pair of neutral Be and W atoms in vacuum, unrestricted formalism, lowest electronic state obtained | scalar-relativistic Hartree-Fock (remark: unlike r2SCAN's) | N_α − N_β at R = 0.25 Å 2 | N_α − N_β at R = 0.3 Å 2 | N_α − N_β at R = 0.35 Å 2 | N_α − N_β at R = 1.5 Å 4 | N_α − N_β at R = 1.6 Å 4
methylated a-SiO2 representing SiOCH, with surface densities of 2.8 nm⁻² for Si-CH3 and 1.4 nm⁻² for OH, tricarbonyl(trimethylenemethane)ruthenium adsorbed on a full inhibitor layer of 1,3-dimethylimidazol-2-ylidene (bound by IMe + H* → C5H9N2*; 0.7 per nm²), A = 1.45 nm² per cell | r2SCAN+rVV10 (remark: one patch of a glass that a learned potential made; the slab may have a lower form) | shortest distance from the molecule's Ru to the surface's H 2.79 Å | vertical distance of the precursor's Ru above the undisturbed layer's highest heavy atom 2.3 Å | net Bader charge on the adsorbed molecule 0.03 e
gas-phase dissociative electron attachment e⁻ + Y(OMe) → Y + OCH3⁻ | r2SCAN-D4//ωB97X-D3(BJ) (remark: not checked against measurements; an atom's spin-orbit lowering may be too small) | E_th (thermochemical, 0 K) 3.36 eV
gas-phase dissociative ionization e⁻ + SiEt(NMe2) → Si(NMe2) + C2H5⁺ + 2 e⁻ | B2GP-PLYP-D3(BJ)//ωB97X-D3(BJ) (remark: not checked against measurements) | E_th (thermochemical, 0 K) 10.88 eV
otherwise H-covered (0001) surface of 4H-SiC, reaction Al(CH3)3(g) → Al(CH3)2* + CH3* (dissociative adsorption) at two neighbouring top atoms (bare Si and bare Si), A = 0.98 nm² per surface cell | r2SCAN+rVV10 (remark: its electronic state is in doubt) | change in zero-point energy on adsorption, before reaction 0.00 eV | ZPE correction to the reaction energy, separated reactants → product 0.07 eV
zincblende Si0.5Ge0.5 (F-43m, No. 216), S_Si, ordered alloy, +2 charge state, T_d symmetry | PBEsol at r2SCAN's lattice | mean S–Ge distance over 4 neighbors of the defect S atom in a 64-site cell with one k-point 2.508 Å
gas-phase reaction e + AlH2(NH2) → NH2⁺ + AlH2 + 2e | r2SCAN-D4//ωB97X-D3(BJ) (remark: not checked against measurements) | E_th (thermochemical, 0 K) 15.50 eV
Ga2O3 with an amorphous structure, O atom (bonded to 3 Ga; 2.55 Å from the defect) at an O vacancy holding one H (charge -1; as H on metal; the missing O was bonded to 3 Ga; nearest metals Ga at 1.5 Å, Ga at 1.7 Å, Ga at 2.2 Å, Ga at 2.9 Å and Ga at 3.4 Å) | LAK on r2SCAN geometries (remark: such values missed their lab check; a learned potential made the glass; metals trap two of the electrons, and in HSE06 such forms are almost never as stable as charge +1; includes a lasting rearrangement of the glass) | ¹⁷O C_Q 5.84 MHz
(111) slab in vacuum with 5 cation layers cleaved from bulk cubic ZrO2 (space group P-43m), at -6% biaxial strain, bare, held to its symmetry | r2SCAN+rVV10 (remark: not checked against measurements; keeps its phase only while its symmetry is held) | avg. bond length (cation layer no. 1 from the +P surface) 2.142 Å | avg. bond length (cation layer no. 2 from the +P surface) 2.141 Å | avg. bond length (cation layer no. 3 from the +P surface) 2.143 Å | avg. bond length (cation layer no. 4 from the +P surface) 2.141 Å | avg. bond length (cation layer no. 5 from the +P surface) 2.158 Å
outward migration of O at the Si-terminated (111) face of C54-phase TiSi2, axes a < b < c, the most weakly bound atom of an adsorbed layer of 4.4 O atoms/nm² (3 per cell), with the others left on the surface, from its most stable site up to 2.15 Å deep to that on the surface | rev-vdW-DF2 (remark: not checked against measurements; the clean surface is partly reconstructed; metastable, as a structure with a displaced host atom lies lower) | energy barrier for the entire pathway, neglecting zero-point vibrational energy 0.14 eV | zero-point energy correction to the barrier -0.02 eV | attempt frequency at 300 °C 8.1e+12 s⁻¹
SiBrCl2_ads → SiCl2_ads + Br_ads on silicon-terminated TaSi2(10-12) | rev-vdW-DF2 (remark: this method missed its lab check) | forward barrier E_a,fwd, referenced to the adsorbed reactant 0.16 eV
free-standing monolayer 1H-MoS2 at 2% biaxial tension with two S vacancies, one in each face and as close as possible, plus one adsorbed Cu atom | r2SCAN+rVV10 (remark: this method missed its lab check) | E_ads at the most favorable site, referenced to the isolated atom, positive for binding 3.34 eV | saddle-point energy for passing through, measured from the free-atom limit -1.47 eV | lowest-energy-site energy with respect to bulk copper 0.79 eV | formation energy of the pass-through transition state, referenced to bulk Cu 2.66 eV | energy at the most stable site relative to an adatom on the pristine sheet -1.40 eV | energy relative to an adatom on the pristine sheet at the transition state for passing through 0.48 eV
[Sn(C6H5N3)(H2O)3]2+ in water, seesaw, singlet, ligand bound by 1 ring N, protonated at ring N; ligand, in any protonation state: benzotriazole | ωB97M-V/SMD//B3LYP-D4 with 12 explicit outer waters | combined IAO charge of all outer-sphere H2O molecules 0.52 e
the aqueous equilibrium [Pd(OH)3(H2O)3]⁺ ⇌ [Pd(OH)4(H2O)2] + H⁺ | PBE0-D3(BJ)/SMD//B3LYP-D4 with no outer waters and a literature proton hydration energy (remark: the same calculation in ωB97M-V/SMD missed its lab check; the method's mean absolute error on like measurements is 4.1 log units) | −log K_a at 25 °C 3.2
Zn at the coincidence boundary between Cu (111) and Ru (0001), substituting on the most compressed Cu site, one solute atom per 0.72 nm², matched at 13:12 surface cells, rotated by 16.1°, Ru strained by -2.7% and -2.7% | r2SCAN (remark: not checked against measurements; an idealized interface, with no sites tried inside the Ru) | segregation energy relative to a substitutional site in bulk Cu (negative = favorable segregation) 0.01 eV
gas-phase dissociation SnEt2Cl → SnEtCl + C2H5 | r2SCAN-D4//ωB97X-D3(BJ) (remark: not checked against measurements) | bond strength (BDE, 0 K) 1.19 eV
a-InGaZnO4 at a surface coverage of 6.9 OH/nm², reaction O-H* + AlMe2(OiPr) → O-AlMe(OiPr)* + CH4 (first ligand exchange), in-plane supercell area of 1.16 nm² | r2SCAN+rVV10 (remark: one patch of a glass that a learned potential made) | highest occupied orbital energy E_HOMO of the unreacted slab (vacuum level at zero) -5.86 eV | slab LUMO energy relative to vacuum before the reaction step -3.99 eV | energy of the slab's highest occupied state with respect to vacuum after reaction and desorption of any gaseous byproduct -5.75 eV | vacuum-aligned lowest empty level of the slab after reaction and purge of any gaseous product -3.94 eV
gas-phase reaction Pb(OtBu)4 → Pb(OH)(OtBu)3 + Me2C=CH2 | PBE0-D3(BJ)//ωB97M-V (remark: not checked against measurements) | ΔH^‡(298 K), single step 223.5 kJ mol⁻¹
monoclinic hafnium(IV) oxide, Zr_Hf–V_O center, O site in a shell of 3 Hf, mean radius 2.08 Å, charge states +2 and +1 with net moments of 0 μB and 1 μB respectively | r2SCAN (remark: the host also self-traps holes; such barriers missed their lab check, and real ones can be far lower) | classical hole capture barrier at charge +1 from the configuration coordinate diagram 0.67 eV | Marcus barrier for hole capture in charge state +1 0.59 eV
orthorhombic antipolar ZrO2 (space group No. 61, Pbca) containing aluminum on 6.25% of its cation sites and charge-balancing oxygen vacancies on 1.56% of its O sites, in-plane cell vectors of the polar phase's (001) plane scaled by -2% biaxial strain, own orientation of lowest energy, one special quasi-random Zr30Al2O63 cell | HSE06 on r2SCAN+rVV10 geometries (remark: not checked against measurements) | highest occupied state relative to that of the polar Pca2_1 film (anion alignment) -0.10 eV | CBO with respect to the polar Pca21 film, aligned at the anions -0.06 eV
MoO2I2 + B → MoO2I + BI reaction with all species adsorbed on Mo(110) | r2SCAN+rVV10//rev-vdW-DF2 (remark: the same calculation in rev-vdW-DF2 missed its lab check) | activation energy relative to the separately adsorbed reactants 1.16 eV
amorphous Ga-Zn oxide (Ga:Zn = 1:2), O atom (bonded to 2 Ga and 1 Zn; 2.52 Å from the defect) at interstitial H (charge +1; as a hydroxyl; nearest metals Ga at 2.4 Å, Zn at 2.5 Å, Zn at 2.6 Å, Ga at 2.8 Å and Zn at 3.1 Å) | r2SCAN (remark: such values missed their lab check; a learned potential made the glass) | ¹⁷O C_Q -4.47 MHz | quadrupole asymmetry parameter η 0.85
alpha-Al2O3 (R-3c), interstitial Ir, net spin 0 μB at charge +1 and 1 μB at charge 0 | r2SCAN (remark: one charge is never the lowest (negative U); from an extrapolated curve; such barriers missed their lab check, and real ones can be far lower) | classical e⁻ capture barrier (CCD curve crossing, q_initial = +1) 0.04 eV
AlN(0001) with 3/4 ML NH2 and 1/4 ML NH3 on the top-layer Al atoms, reaction N-H* + MoO2(acac)2 → N-MoO(OH)(acac)2* (MoO2(acac)2 = bis(acetylacetonato)dioxomolybdenum), supercell area 1.00 nm², p_gas = 10 Pa | transition-state theory on rev-vdW-DF2//r2SCAN+rVV10 (remark: this method missed its lab check on sticking probabilities; a higher saddle may lie on the way; crowded by its periodic images; other bonds change too; the polar slab has an unscreened field; with estimated vibrations) | Arrhenius E_a of the reaction from the adsorbed state at 250 °C 1.28 eV | log10 of the first-order rate constant for reaction of the adsorbed species, in s⁻¹, at 250 °C -1.3 | decadic logarithm of the reverse reaction rate constant, k in s⁻¹, at 250 °C 5.1 | log10 of the site-normalized forward reaction rate in s⁻¹ at 250 °C, treating the reaction as irreversible -8.6